At the SevenNet-0 (machine-learned potential) level, tetragonal PtRh4 in I4/m, no. 87 shows a shear modulus (Hill average) of 62.47 GPa, a Young's modulus (Hill average) of 173.0 GPa, an elastic constant C11 of 316.1 GPa, an elastic constant C12 of 206.6 GPa, an elastic constant C13 of 227.6 GPa and an elastic constant C33 of 296.9 GPa.